Calculated properties

## HfZrO4 (Pc), vacancy of O next to a vacancy of Zr, polar orthorhombic phase, Hf and Zr in alternate (001) planes, charge -1, spin 1/2, on the O site with 1 Hf and 2 Zr at a mean 2.11 Å, about C1 symmetry, nucleus: Hf with 7 O at 2.09 to 2.23 Å, 2.09 Å from the atom with the most spin
HSE06 results
remark: this charge is never the stable one; the isotropic part lacks core polarization
A_iso(¹⁷⁷Hf): -17.3 MHz
axial hyperfine constant b of hafnium-177 with A∥ = a + 2b: -0.87 MHz

## gaseous RuHCp(CO)2
ωB97X-D3(BJ) results
dipole moment μ: 3.16 D

## wurtzite zinc(II) oxide, substitutional Si impurity at the Zn site, q = +2, defect density 1×10²⁰ cm⁻³, RTA at 300 K, without phonon-carrier scattering
PBEsol (partly with r2SCAN force constants) + T-matrix and Boltzmann transport results
remark: the same calculation in r2SCAN missed its lab check on dopants that give free carriers; the defect's scattering is probably a little low
frequency at which the cumulative κL reaches 50% of its total: 1.8 THz
phonon MFP Λ at κ_cum/κL = 50%: 150 nm

## the reaction MoO2(CH3)Br* + H* → MoO2Br* + CH4* on Mo(321)
optB88-vdW//rev-vdW-DF2 results
remark: this method puts whole depositions too far uphill
reaction energy with each species adsorbed separately: 0.10 eV

## free-standing 2H-MoTe2 monolayer with an adsorbed Si atom
r2SCAN+rVV10 results
remark: the same atoms are lower as another defect; such values missed their lab check
(2+/+) defect level above the top of the valence band: 0.07 eV
(2+/+) defect level below the bottom of the conduction band: 1.10 eV
defect level ε(+2/+1) with respect to the vacuum level: -5.00 eV
(+/0) defect level above the top of the valence band: 0.57 eV
donor ionization energy (+/0): 0.61 eV
defect level ε(+1/0) with respect to the vacuum level: -4.51 eV

## a-InGaZnO4 (cooling rate 270 K/ps), In atom (bonded to 5 O and 1 H; to 6 O without the defect; 1.83 Å from the defect) at interstitial H (charge -1; as H on metal; nearest metals Zn at 1.6 Å, In at 1.8 Å, Zn at 3.0 Å, Ga at 3.2 Å and In at 3.3 Å)
HSE06 on r2SCAN geometries results
remark: such values missed their lab check, which had only other elements; a learned potential made the glass; usually not the lowest form at this charge; includes a lasting rearrangement of the glass
indium-115 quadrupolar coupling C_Q: 176 MHz

## ZB indium(III) arsenide, substitutional Ca impurity at the In site, q = -1, no scattering by free electrons or holes
HSE06 (partly with r2SCAN force constants) + T-matrix and Boltzmann transport results
remark: the same calculation in r2SCAN missed its lab check on dopants that give free carriers; the defect's scattering is probably a little low
defect density required to reduce the lattice thermal conductivity by 10% at room temperature: 4e+18 cm⁻³
defect density required to reduce the lattice thermal conductivity by 50% at room temperature: 8.3e+19 cm⁻³

## aminated monoclinic HfO2(001), with 3.8 bridging NH2 and 3.8 bridging OH per nm², after replacing 2.8 NH2 per nm² by Br, 1.05 nm² surface cell
r2SCAN+rVV10 results
remark: the starting surface has a lower form
highest occupied state of the slab relative to the vacuum level: -7.00 eV
conduction band edge position of the slab vs. vacuum: -2.98 eV